DFT results

LiHf<sub>4</sub>InC<sub>2</sub> (P-6m2) was studied in r2SCAN meta-GGA, where its ρ equals 9.949 g cm⁻³, its nearest-neighbor distance averaged over all atoms equals 2.495 Å, its length of lattice vector a equals 3.280 Å, its lattice parameter c equals 15.40 Å and its avg. NN distance at the Li site (12 neighbors) equals 3.301 Å.